Simulation summary

When NbSiB (Cmcm, No. 63) is calculated with r²SCAN, the net magnetic moment is 0.00 μB/atom.
We ran r2SCAN+rVV10 on BeF2 (P42/nmc, No. 137) and found that its net magnetic moment is 0.00 μB/atom.